Q: What does DFT (r2SCAN) give for Cd<sub>3</sub>Se<sub>2</sub>S [Cc]?
A: The density is 5.28 g/cm^3, the energy above the convex hull of competing phases is 4 meV per atom and the E<sub>coh</sub> is 2.65 eV atom⁻¹.

Task: estimate the hybrid DFT (HSE06) result for KAgZrTe<sub>3</sub> [P2<sub>1</sub>/m].
Answer: calculated E<sub>g</sub>^dir 0.67 eV

Task: estimate the DFT (r2SCAN) result for the (110) surface plane of Nb<sub>2</sub>Pd<sub>3</sub>Se<sub>8</sub> [Pbam].
Answer: ionization energy 5.43 eV

Task: estimate the hybrid DFT (HSE06) result for clinohedrite (CaZnSiO<sub>4</sub>·H<sub>2</sub>O).
Answer: calculated E<sub>g</sub>^dir 5.61 eV

Task: estimate the DFT (r2SCAN) result for Ba<sub>2</sub>TaO<sub>4</sub> [I4/mmm].
Answer: rigidity modulus 57 GPa and Young's modulus E 148 GPa

Task: estimate the DFT (r2SCAN) result for wolframite-type MgWO4 [P2/c].
Answer: density 6.89 g/cm^3, energy above the convex hull of competing phases -99 meV per atom and E<sub>coh</sub> 6.16 eV atom⁻¹
Experimentally, it has a density of 6.89 g/cm³.

Task: estimate the Boltzmann equation in r2SCAN+rVV10 result for Zn<sub>2</sub>Sn<sub>2</sub>Sb<sub>3</sub>As [C2].
Answer: coherence fraction κ<sub>C</sub>/(κ<sub>P</sub> + κ<sub>C</sub>) at 300 K from r2SCAN BTE calculations 0.81 %, κ<sub>L</sub> anisotropy (max/min) at 300 K from the r²SCAN phonon BTE 1.02, lattice contribution to the thermal conductivity along the least conducting axis at 300 K, calculated by solving the BTE with the r²SCAN functional 10.87 W/m·K, average frequency-normalised phonon linewidth at 300 K (Boltzmann transport, r2SCAN) 1.11 % and mean phonon thermal conductivity κ<sub>ph</sub> at 300 K calculated using r2SCAN with van der Waals corrections 11.0 W/m·K

Q: What does r2SCANh give for AgTeO<sub>3</sub> [P2<sub>1</sub>/m]?
A: The total (electronic + ionic) dielectric constant is 22.2.

Task: estimate the r2SCAN+U result for Fe32O35 [P1].
Answer: bulk modulus K 159 GPa

Task: estimate the DFT (r2SCAN) result for BaCdS<sub>2</sub> [Pnma].
Answer: formation enthalpy -1.62 eV atom⁻¹

Q: What does DFT (r2SCAN) give for Pr<sub>2</sub>RuIrSi<sub>2</sub> [P-4m2]?
A: The bulk modulus K is 85 GPa.

Q: What does DFT (r2SCAN) give for Mg<sub>2</sub>PbGeP<sub>4</sub> [I-4]?
A: The density is 3.89 g/cm^3, the energy above the convex hull of competing phases is 102 meV per atom and the E<sub>coh</sub> is 3.27 eV atom⁻¹.

Q: What does hybrid DFT (HSE06) give for Hf2ZrN4 [Cmcm] (temperature: 300)?
A: The c-axis lattice thermal conductivity at 300 K from the Boltzmann transport equation with HSE06 is 8.09 W/m·K.

Task: estimate the DFT (r2SCAN) result for NaPt<sub>2</sub>Se<sub>3</sub> [P6<sub>3</sub>mc].
Answer: bulk modulus K 37 GPa

Q: What does G0W0@r2SCAN, before the exciton give for Ra<sub>4</sub>Zr<sub>3</sub>TiO<sub>12</sub> [P4/mmm]?
A: The calculated E<sub>g</sub> (G0W0, no excitonic correction) is 3.50 eV.

Q: What does hybrid DFT (HSE06) give for CsK<sub>2</sub>Ho(PO<sub>4</sub>)<sub>2</sub> [P-3m1] (remark: 4f levels left out)?
A: The calculated band gap E<sub>g</sub> is 6.81 eV.

Task: estimate the DFT (r2SCAN) result for the (01-15) surface plane of Th<sub>3</sub>N<sub>4</sub> [R-3m].
Answer: γ<sub>surf</sub> 0.99 J/m2

Task: estimate the r2SCAN+U result for Mg<sub>8</sub>Mn<sub>3</sub>O<sub>11</sub> [R-3m].
Answer: net magnetization 0.00 μ_B/atom

Task: estimate the DFT (r2SCAN) result for CaMnSe<sub>2</sub> [P-4m2].
Answer: maximum on-site magnetic moment 4.30 Bohr magnetons, magnetic polarization J 0.00 T and ferromagnetic stabilization energy relative to the lowest competing magnetic order -61 meV per magnetic atom

Q: What does hybrid DFT (HSE06) give for CdSnGeAsP [Pm]?
A: The density is 5.63 g/cm^3.

Q: What does vdW-DF-cx give for orthorhombic Ca<sub>2</sub>Si?
A: The net magnetization is 0.00 μ_B/atom.

Q: What does DFT (r2SCAN) give for the (100) surface of sulvanite-type Cu3TaS4 [P-43m] (remark: may be polar)?
A: The γ<sub>surf</sub> is 0.71 J/m2.

Q: What does r2SCAN, with independent particles give for YPb<sub>3</sub> [Pm-3m]?
A: The optical constant k of the film at 365 nm is 3.17 and the real part of the film's complex refractive index at 365 nm is 1.58.

Task: estimate the anisotropic Eliashberg theory in PBEsol result for BaSmAl<sub>4</sub> [F-43m].
Answer: superconducting critical temperature T<sub>c</sub> (anisotropic Migdal–Eliashberg) 1.0 K

Q: What does r2SCAN+rVV10 give for LiInS<sub>2</sub> [Pna2<sub>1</sub>]?
A: The formation enthalpy is -1.12 eV atom⁻¹.

Q: What does r2SCAN+rVV10 give for the (110) surface plane of TiOF [P4/mmm]?
A: The electron work function is 2.84 eV.

Q: What does Boltzmann equation in the hybrid HSE06 give for columbite-type MgNb<sub>2</sub>O<sub>6</sub>?
A: The relative weight of the Wigner coherence term in κ<sub>lat</sub> at 300 K (BTE with the HSE06 hybrid functional) is 11.47 %, the κ<sub>L</sub>,max/κ<sub>L</sub>,min at 300 K (HSE06, BTE) is 1.68, the lattice thermal conductivity along the least conductive direction at 300 K (BTE, HSE06) is 4.56 W/m·K, the phonon ⟨Γ/ω⟩ at 300 K (HSE06, BTE) is 1.78 %, the HSE06-BTE ⟨κ<sub>l</sub>⟩ at 300 K is 5.65 W/m·K and the average lattice thermal conductivity at 300 K for a grain size of 20 nm (HSE06) is 2.79 W/m·K.

Q: What does r2SCAN, from the optical spectrum give for Pr<sub>5</sub>Bi<sub>4</sub>Te [R-3m]?
A: The conduction-electron plasma energy is 2.83 eV.

Q: What does DFT (r2SCAN) give for LiBa3N [C2/m] (no spin)?
A: The volume is 40.9 Å³/atom.

Task: estimate the hybrid DFT (HSE06) result for chalcopyrite AgInS2 [I-42d].
Answer: N<sub>v</sub>*K* for holes (HSE06) 1.1, HSE06 hole effective mass along the lightest direction 0.55 m_0, largest principal hole effective mass (HSE06) 1.04 m_0, smallest HSE06 direct gap between the top two valence bands near the band edge 0.10 eV, assured hole Fermi surface complexity factor (HSE06) 1.1 and assured hole density-of-states effective mass (HSE06) 0.86 m_0

Task: estimate the r2SCAN+rVV10 result for MgGeN2 [I-42d].
Answer: formation enthalpy -0.76 eV atom⁻¹

Q: What does r2SCAN0 give for K<sub>2</sub>Al<sub>2</sub>Sb<sub>2</sub>O<sub>7</sub> [P-3m1]?
A: The formation enthalpy is -2.35 eV atom⁻¹.